Task: estimate the DFT-LDA result for CdMnSe2 in No. 8 (under biaxial strain of +0.8% in the (010) plane).
Answer: reciprocal of the direction-averaged inverse hole effective mass 0.972 m_e and largest local spin magnetic moment μ_spin 4.546 μB

Task: estimate the r2SCAN meta-GGA result for Pb2ZrSnO6 in P4/mmm (remark: doubtful).
Answer: reciprocal of the direction-averaged inverse hole effective mass 1.642 m_e

Task: estimate the optB88-vdW result for Y3TaO7 in No. 63 (under 8 GPa).
Answer: reciprocal of the direction-averaged inverse hole effective mass 1.832 m_e

Q: What does GGA-PBE give for SrSnO2 in No. 99 (remark: doubtful)?
A: The reciprocal of the direction-averaged inverse hole effective mass is 0.682 m_e.

Q: What does GGA-PBE give for NaH6TeO6F in No. 146 (remark: doubtful)?
A: The reciprocal of the direction-averaged inverse hole effective mass is 6.364 m_e.

Task: estimate the PBE+D3(BJ) result for Mg2GeSiO6 in Cc (+1.5% shear strain between [100] and [010]).
Answer: reciprocal of the direction-averaged inverse hole effective mass 3.836 m_e

Q: What does GGA-PBEsol give for AuSbP2O7 in No. 5 (remark: doubtful)?
A: The reciprocal of the direction-averaged inverse hole effective mass is 1.855 m_e.

Q: What does GGA-PBE give for SrMn2O4 in No. 70 (keeping the CaMn2O4 lattice)?
A: The reciprocal of the direction-averaged inverse hole effective mass is 1.823 m_e and the largest local spin magnetic moment μ_spin is 3.444 μB.

Q: What does PBEsol+SOC give for MgZnSSe in Pmm2 (+2% uniaxial strain along [001], other dimensions held)?
A: The reciprocal of the direction-averaged inverse hole effective mass is 0.404 m_e.

Q: What does r2SCAN meta-GGA give for HfO2 in P42/nmc (+3% biaxial strain in the (001) plane) (remark: doubtful)?
A: The reciprocal of the direction-averaged inverse hole effective mass is 1.431 m_e.

Task: estimate the GGA-PBEsol result for tetragonal Ruddlesden-Popper Sr3Hf2O7 (+2% strain along the [110] axis, no transverse cell relaxation).
Answer: reciprocal of the direction-averaged inverse hole effective mass 1.374 m_e, E(ε) − E(0) 4.204 meV/atom and uniaxial stress (+ tensile, − compressive) 4.869 GPa

Q: What does GLLB-SC give for tetragonal BaTiO3 in No. 99 (-4.5% strain along the [001] axis, no transverse cell relaxation)?
A: The reciprocal of the direction-averaged inverse hole effective mass is 1.363 m_e.